Pt (platinum) (#225), (111) cleavage through a layer of substitutional Cu on Pt sites, copper sheet concentration 3.72/nm², equivalent to 1 in every 4 primitive planar cells, neutral supercell, to be split at an interlayer distance of 2.27 Å, Cu in the still intact crystal; r2SCAN (remark: a lower, probably false magnetic state was set aside); partial charge on copper from Bader analysis 0.48 e; d_min(Cu-Pt) 2.73 Å; dilation normal to the plane of the sheet -0.08 Å
the gas-phase reaction Si(vinyl)Cl3 → SiCl3 + vinyl; a collision-limit estimate on ωB97M-V//PBE0-D3(BJ) (remark: not checked against measurements); log10(k∞,max/s⁻¹) at 200 °C -27.7; log10(k∞,max/s⁻¹) at 300 °C -19.5; log10(k∞,max/s⁻¹) at 400 °C -13.7
clean (100) surface of TiN, C atom (bonded to 3 H and Si; one of 3 alike) of intact adsorbed SiMe3(OMe), surface coverage 0.86 nm⁻²; r2SCAN on r2SCAN+rVV10 geometries (remark: the hole is probably overscreened in this small cell); Bader atomic charge q(C) in the core-hole final state, hole charge counted -1.50 e; Bader electrons gained by the adsorbate upon core-hole creation (overestimates the charge transfer) 0.53
SiI4 on clean W(110), coverage 0.88 per nm², reacted: split into Si (on W) and 4 × I (on W), 4 I-Si bonds opened; vdW-DF2; shortest Si-W bond length between adsorbate and surface 2.49 Å